learned potential, on a structure that it relaxed and DFT didn't gives a (100) slab of Cu2ZnO4 in Fd-3m a MLIP adsorption energy E_ads of H at the MLIP-relaxed geometry of -2.36 eV, an OH adsorption energy from relaxation with a machine-learned potential of 0.95 eV and a hydrogen adsorption energy minus OH adsorption energy, relaxed and evaluated with a machine-learning interatomic potential of -3.32 eV.

PET-MAD, on a structure that it relaxed and DFT didn't predicts that a (01-12) slab of Ba2ZnWO6 in R-3m has a MLIP adsorption energy E_ads of H at the MLIP-relaxed geometry of -0.74 eV.